Simulation summary

Within optB88-vdW, trigonal B$_2$NP (space group No. 156) (remark: doubtful: it includes the strain energy of another functional's geometry) is found to have a formation energy of 0.0 eV/atom.
orthorhombic Ag$_3$CuIn$_2$ (space group No. 38) was studied in SevenNet-l3i5 (machine-learned potential), where its formation energy equals 0.0 eV/atom.
Within DFT (r2SCAN), calcium-ferrite-type CaGa$_2$O$_4$ (space group No. 62) is found to have a formation energy of -2.5 eV/atom.
Within PET-MAD-S 1.6 (machine-learned potential), monoclinic ZnAuAg$_3$ (space group No. 8) (Cm atomic arrangement with 56% mixed pairs) is found to have a formation energy of 0.0 eV/atom.
Ti5MoRu4 (space group P4/mmm) was studied in AM05 (remark: doubtful: it includes the strain energy of another functional's geometry), where its formation energy equals -0.6 eV/atom.
Within DFT-PBEsol, tetragonal ordered FeIn$_{0.2}$Al$_{0.8}$ (space group No. 123) is found to have a formation energy of -0.2 eV/atom.
hexagonal In$_4$SnC$_2$Te (space group No. 187) was studied in PET-MAD-S 1.6 (machine-learned potential), where its formation energy equals 0.6 eV/atom.
Within DFT (r2SCAN), monoclinic WMoRu$_5$Ir (space group No. 5) is found to have a formation energy of -0.1 eV/atom.
Within r2SCAN+D3(BJ), triclinic C$_{10}$H$_2$F$_4$O$_2$Se (space group No. 2) is found to have a formation energy of -0.5 eV/atom.
cubic Zr$_2$Ru$_6$C (space group No. 225) was studied in DFT (LDA), where its formation energy equals -0.3 eV/atom.
rhombohedral Zr$_3$CrSe$_6$ (space group No. 148) was studied in DFT (LDA) (remark: doubtful: it includes the strain energy of another functional's geometry), where its formation energy equals -1.2 eV/atom.
Within BEEF-vdW, orthorhombic Sb$_3$SeS (space group No. 63) is found to have a formation energy of 0.1 eV/atom.
PbSn2ZnSe4 (space group Pmm2) was studied in MS0 (remark: doubtful: it includes the strain energy of another functional's geometry), where its formation energy equals -0.3 eV/atom.
tetragonal Y$_2$Ni$_3$SnGe$_4$ (space group No. 115) was studied in MACE-MPA-0 (machine-learned potential), where its formation energy equals -0.5 eV/atom.
tetragonal LiGaS$_2$ (space group No. 122) was studied in DFT (r2SCAN), where its formation energy equals -1.2 eV/atom.
Within DFT (LDA), anti-La2O3-type Mg$_3$N$_2$ is found to have a formation energy of -0.9 eV/atom. Measurements on Mg3N2 (Ia-3) find a formation enthalpy of -110.7 kcal/mol, or -0.9601 eV/atom (from heat of explosion of lead azide-metal powder mixtures, explosion calorimetry).
trigonal TiPtSe$_2$Te$_2$ (space group No. 156) was studied in HSE06+D3(BJ) (remark: doubtful: it includes the strain energy of another functional's geometry), where its formation energy equals -0.7 eV/atom.
CuAgAl2Te4 (space group P1) was studied in MS2 (remark: doubtful: it includes the strain energy of another functional's geometry), where its formation energy equals -0.3 eV/atom.
Within revTPSS, hexagonal Ta$_6$FeAl$_2$ (space group No. 189) (remark: doubtful: it includes the strain energy of another functional's geometry) is found to have a formation energy of -0.1 eV/atom.
tetragonal Mg$_3$LaZr$_2$ (space group No. 123) was studied in SevenNet-l3i5 (machine-learned potential), where its formation energy equals 0.1 eV/atom.
Ag2InSeS2 (space group Cc) was studied in PET-OMAD-S (machine-learned potential), where its formation energy equals -0.2 eV/atom.
Within r2SCAN+D3(BJ)-ATM, Hf4VSSe9 (space group P3m1) is found to have a formation energy of -1.4 eV/atom.
Within BEEF-vdW, orthorhombic Lu$_2$Co$_3$NiSi$_4$ (space group No. 24) (remark: doubtful: it includes the strain energy of another functional's geometry) is found to have a formation energy of -0.7 eV/atom.
Within DFT (r2SCAN), rhombohedral PbZn$_3$S$_3$Te (space group No. 160) is found to have a formation energy of -0.7 eV/atom.
orthorhombic BaAlCuS$_3$ (space group No. 63) was studied in PET-MAD-S 1.6 (machine-learned potential), where its formation energy equals -1.4 eV/atom.
hexagonal HfCuSn (space group No. 186) was studied in RPA@r2SCAN, where its formation energy equals -0.3 eV/atom.
tetragonal Al$_7$N$_5$P$_2$ (space group No. 119) was studied in DFT-PBEsol, where its formation energy equals -1.0 eV/atom.
cubic MgMnCoPt (space group No. 215) was studied in DFT (r2SCAN), where its formation energy equals -0.4 eV/atom.
Within TM, GeSi2C2 (space group R3m) (remark: doubtful: it includes the strain energy of another functional's geometry) is found to have a formation energy of 0.1 eV/atom.
Within DFT-PBEsol, BaRh2Sb2 (space group I4/mmm) is found to have a formation energy of -0.7 eV/atom.
Within SOGGA11, trigonal W$_2$CoPd$_2$Si$_4$ (space group No. 156) is found to have a formation energy of 0.1 eV/atom.
La3SeO3 (space group R-3) was studied in SevenNet-l3i5 (machine-learned potential), where its formation energy equals -3.1 eV/atom.